an extra Ir atom in porous organosilicate glass (SiCOH) with two methyl groups to three Si, charge +2, mean over cells' lowest sites by r2SCAN (remark: the glass is a bond-switching model) => Ir Bader charge 0.59 e, total spin moment of the cell 1 μ_B
Al(CH3)2Cl adsorbed on Al-terminated Al3Ti(110) precovered with 17.9 Ti per nm², 1.4 nm² cell by rev-vdW-DF2 (remark: the program warned about an electronic state; an adsorbate has partly split; an adsorbed state may be short-lived; it may split as it lands) => net QTAIM charge on the adsorbate -1.53 e, adsorption-induced work function change -0.08 eV, highest harmonic wavenumber of the adsorbate 3021 1/cm
V_O–2F complex near the interface of m-HfO2(001) on a-SiO2, at a depth of 0.6 Å in amorphous SiO2 from interface 1 by TASK (remark: one site in one model; shallow levels aren't counted) => preferred charge state with E_F at the top of the valence band of monoclinic HfO2 2 e, most stable charge state with the Fermi level at the conduction-band minimum of monoclinic HfO2 -2 e
amorphous In-Zn-O with In:Zn = 2:1, O atom (neighbours In at 2.03 Å (which has 4 O), In at 2.05 Å (4 O), In at 2.17 Å (6 O); 2.59 Å from the defect) at an O vacancy (charge +2; the missing O was bonded to 4 In; nearest metals In at 2.4 Å, In at 2.5 Å, In at 2.5 Å, In at 2.7 Å and Zn at 3.5 Å), 1 eV line broadening, absolute energy scale set by the measured peak of ZnO by r²SCAN with half a core hole (remark: not checked against measurements; a learned potential made the glass) => peak absorption cross section at the oxygen K edge (1st peak out of 3) 1.05 Mb, oxygen K-edge photoabsorption cross section at peak 2 of 3 0.66 Mb, oxygen K-edge X-ray absorption cross section at peak 3 of 3 0.45 Mb
amorphous In-Zn-O with In:Zn = 1:3, Zn atom (bonded to 5 O; to 4 O without the defect; 3.71 Å from the defect) at an O vacancy with one H 3.0 Å away (charge -1; as H on metal; the missing O was bonded to 1 In and 3 Zn; the metals nearest to the vacant site are Zn at 1.4 Å, Zn at 1.5 Å, In at 2.1 Å, Zn at 2.5 Å and Zn at 3.2 Å) by r2SCAN (remark: not checked against measurements; a learned potential made the glass; it may ionize in a larger cell; metals trap two of the electrons, and in HSE06 such forms are almost never as stable as charge +1; without the cell's charged background, about 0.2 eV higher per unit of positive charge; with the core hole its sign may differ) => Zn 1s binding energy shift in the initial-state approximation, relative to the Zn mean in the pristine film -0.10 eV, Zn 1s BE shift (initial state only, same atom, defective minus pristine) -0.09 eV
unpassivated, adsorbate-free Ge(001) surface, 2×1, reaction GeH3C4H9(g) → GeH2C4H9* + H* (dissociative adsorption) at the two atoms of one dimer (bare Ge and bare Ge), surface supercell of 2.56 nm² by RPBE//r²SCAN+rVV10 (remark: r2SCAN+rVV10 missed its lab check on barriers) => activation barrier from the adsorbed state 0.57 eV, ΔE_TS with reactants at infinite separation as reference 0.76 eV, reverse barrier height E_b,rev 1.51 eV, E_a,overall (largest energy increase from any state to a later one) 0.76 eV
CaF2(111), ligand transfer F* + Sn(acac)2 → acac* + SnF(acac), which hands acac to a top Ca atom (originally bonded to 7 F), 1.52 nm² cell by r²SCAN+rVV10 => O-Ca distance of the newly formed bond in the product 2.28 angstrom
reaction Rh(CH2CHCH2)(CO)2* → Rh(CO)2* + CH2CHCH2* on Si-terminated MnP-type RhSi(011) (axes b < a < c) precovered with 3.8 CH2CHCH2 per nm², A = 1.58 nm² by RPBE//rev-vdW-DF2 (remark: the layer has a lower arrangement that the search missed; the saddle has no imaginary mode on a rigid slab; the surface itself rearranges) => ΔE_a,app (covered − clean), with gas-phase reference states 2.31 eV
single Co adatom at a square-microfacet (A-type) step on the Pd(111) surface by transition-state theory on RPBE with PBEsol's prefactor (remark: the same calculation in r2SCAN+rVV10 missed its lab check on barriers; the adatom is metastable, as it's lower once it enters or rearranges the surface; the slab's magnetism may be an artefact; the prefactor is assumed, and may be tenfold off; only a scale, as the barrier is under 3 kT) => exchange-mediated step-descent rate per path, 250 °C 2.8e+11 s⁻¹, exchange-mediated step-descent rate per path, 400 °C 4.7e+11 s⁻¹
bare GaN (10-10) substrate, C atom (in C3H7O; bonded to 3 H and C; C-C 1.52 Å) of reacted iPrOH (split into C3H7O (on Ga) and H (on N)), adsorbate coverage of 1.01 per nm² by PBEsol ΔSCF on r²SCAN+rVV10 geometries (remark: its lab check passed, but had no case like this; other products may be lower) => C 1s core ionization energy (relative to the vacuum level of the surface with no adsorbate, calibrated using one experimental peak) 289.33 eV
amorphous In-Ga-O with In:Ga = 1:5, O atom (bonded to 2 In and 1 Ga at 1.81 to 2.11 Å), defect-free, melt-quenched sample 6 by r²SCAN with semicore states (remark: such values missed their lab check; a learned potential made the glass) => ¹⁷O QCC (C_Q) 5.23 MHz
α-cristobalite SiO2(101) with 4.9 Q³ silanols/nm², Zr atom (in a molecule with no bond to the surface; bonded to 4 N) of intact adsorbed Zr(NEtMe)4, adsorbate coverage of 0.61 per nm² by r²SCAN on r²SCAN+rVV10 geometries (remark: at best metastable, as a reacted form is lower) => Bader atomic charge q(Zr) in the electronic ground state 2.32 e, Bader charge of Zr with the core hole (hole charge included) 2.22 e, extra electrons in the adsorbate's Bader volumes with the core hole relative to the ground state (overestimate of charge transfer) 0.07